Calculated properties

PET-OMat-S (machine-learned potential) gives Al6PSb5 (space group #25) a formation energy of -0.20 eV per atom. rVV10 predicts that BaZrO3 (space group #140) (ε_biax = -3% in the (001) plane) has an energy relative to the unstrained cell of 26.00 meV/atom and a mean in-plane stress, positive in tension of -9.187 GPa. MACE-MPA-0 (machine-learned potential) predicts that Sr2K2AsPO8 (space group #38) has a bulk modulus of 59 GPa. PBEsol gives NaBrF4 (space group #82) an elastic constant C11 of 8.87 GPa, an elastic constant C12 of 5.79 GPa, an elastic constant C13 of 4.28 GPa, an elastic constant C33 of 3.07 GPa and an elastic constant C44 of 0.62 GPa.